| crystal | space group | case | theory | remark | ²⁹Si Fermi contact term [MHz] | anisotropic ²⁹Si hyperfine constant b (A∥ = a + 2b) [MHz] |
|---|---|---|---|---|---|---|
| 4H-SiC | P63mc | S on C's site next to interstitial C, 4H polytype, charge +1, spin 1/2, on the hexagonal site of C, about C1 symmetry, nucleus: Si with 4 C at 1.73 to 1.89 Å, 1.73 Å from the atom with the most spin | DD-PBE0 on HSE06 geometries | the isotropic part lacks core polarization | 24.5 | 1.14 |
| quartz (SiO2) | P3221 | S_O–V_O complex, charge -1, spin 1/2, about C1 symmetry, nucleus: Si with 4 O at 1.58 to 1.62 Å, 5.18 Å from the atom with the most spin | hybrid DFT (HSE06) | a lower, rearranged state exists; the isotropic part lacks core polarization | -17.8 | -1.30 |
| diamond cubic Si | - | In_Si–Cr_i complex, charge 0, spin 5/2, about C3v symmetry, nucleus: Si with 4 Si at 2.35 to 2.36 Å, 4.52 Å from the atom with the most spin, mean of 3 alike | DD-PBE0 on HSE06 geometries | the isotropic part lacks core polarization | -3.76 | -0.19 |
| tetragonal ZrSiO4 | I41/amd | P_Si–P_Si complex, charge +1, spin 1/2, about Cs symmetry, nucleus: Si with 4 O at 1.61 to 1.63 Å, 3.65 Å from the atom with the most spin, mean of 2 alike | r2SCAN on HSE06 geometries | this charge is never the stable one; the isotropic part lacks core polarization | -0.79 | -0.58 |
| beta-Si3N4 | P63/m | Tc on Si's site, charge 0, spin 1/2, about Cs symmetry, nucleus: Si with 4 N at 1.72 to 1.73 Å, 5.32 Å from the atom with the most spin, mean of 2 alike | hybrid DFT (HSE06) | the isotropic part lacks core polarization | -2.34 | -0.28 |
| zinc-blende Si0.5Ge0.5 | - | Ag_Si, an ordered alloy, charge +1, spin 1, about Cs symmetry, nucleus: Si with 4 Ge at 2.38 to 2.40 Å, 6.21 Å from the atom with the most spin, mean of 2 alike | hybrid DFT (HSE06) | the isotropic part lacks core polarization | -2.17 | -2.07 |